Calculated properties

Within DFT (LDA), the (11-20) surface of Si3C (space group R3m) (8.2 Å film) is found to have a density of states within about 0.2 eV of the Fermi level of 0.294 states/eV per atom.